First-principles data

formula & symmetry & system & method & remark & result & observed \\
\hline
ZrSiC2 & No. 160 & - & GGA-PBEsol & doubtful & average ε_∞ 14.75; mean long-wavelength refractive index 3.841 & - \\
cubic SrTiO3 & No. 221 & external pressure of 4 GPa & GGA-PBEsol & - & average ε_∞ 6.322; mean long-wavelength refractive index 2.514; birefringence (n_e − n_o) 0.000 & SrTiO3 (cubic perovskite, Pm-3m) at ambient pressure: refractive index 2.38 (at 633 nm, 298 K); SrTiO3 (perovskite, Pm-3m) at ambient pressure: electronic permittivity 5.2; SrTiO3 (phase not stated) at ambient pressure: size of the birefringence 0.001 (single crystal, 99% 18O-substituted, ferroelectric, approximate low-temperature maximum, zero field, rotating analyzer) \\
BaCaHfTiO6 & No. 216 & cell parameters taken from BaSrHfTiO6 & GGA-PBE & - & average ε_∞ 5.376 & - \\
CdZn2SSe2 & No. 156 & external pressure of 1.5 GPa & GGA-PBEsol & doubtful & average ε_∞ 7.079 & - \\
rock-salt MgS & - & - & r2SCAN+D3(BJ)-ATM & - & average ε_∞ 4.904; mean long-wavelength refractive index 2.215; birefringence (n_e − n_o) 0.000 & electronic permittivity 5.11 (rock-salt), refractive index 2.271 (at 589 nm, 298 K) \\
Zn4SSe2Te & No. 38 & - & LDA & doubtful & average ε_∞ 7.975; mean long-wavelength refractive index 2.824 & - \\
Al4As3Sb & No. 38 & - & GGA-PBEsol & doubtful & average ε_∞ 10.49; mean long-wavelength refractive index 3.239 & - \\
β-NaS & No. 194 & (0001) biaxial strain, ε = -0.5% & GGA-PBEsol & doubtful & average ε_∞ 4.336; mean long-wavelength refractive index 2.082 & - \\